Simulation summary

Q: What does HSE06 hybrid DFT give for Bi2FeAlO6 (R3) ([1-100] axis strained uniaxially by +1.2%) (remark: not the ground state)?
A: The net spin moment is 0.50 Bohr magnetons per atom.

Task: estimate the PET-OMat-S (machine-learned potential) result for tin nitride (P31c).
Answer: arithmetic mean of the Voigt and Reuss shear moduli 46.02 GPa, Hill-averaged Young's modulus 120.6 GPa, C11 155.5 GPa, C12 62.32 GPa, C13 83.76 GPa and C33 200.6 GPa
Measurements on Sn3N4 (γ, spinel, Fd-3m) find a shear modulus of 64 GPa (nanoindentation).

Task: estimate the PBE+D3(BJ) result for GePtS2Se2 (P3m1) (-3% isotropic strain within the (0001) plane).
Answer: theoretical energy gap 0.00 eV

Q: What does DFT (PBEsol) give for ordered Hf0.4Zr0.2Ti0.4N (I4/mmm) (+1.5% isotropic strain within the (001) plane)?
A: The electronic density of states near the Fermi level (within about 0.2 eV) is 0.415 states/eV per atom, the strain energy per atom is 9.431 meV atom⁻¹ and the mean in-plane stress (negative in compression) is 9.280 GPa.

Task: estimate the r2SCAN meta-GGA result for zinc blende Sn0.5Ge0.5 (remark: doubtful: it includes the strain energy of another functional's geometry).
Answer: enthalpy of formation 0.03 eV atom⁻¹

Task: estimate the r²SCAN+rVV10 result for Cr2OTeI2 (Pmm2).
Answer: net spin moment 1.03 Bohr magnetons per atom

Q: What does DFT (PBE) give for FePtNi2 (Pmm2)?
A: The net spin moment is 1.19 Bohr magnetons per atom.

Q: What does MACE-MPA-0 (machine-learned potential) give for ordered Ta0.25Nb0.75Co2 (P-4m2)?
A: The enthalpy of formation is -0.18 eV atom⁻¹.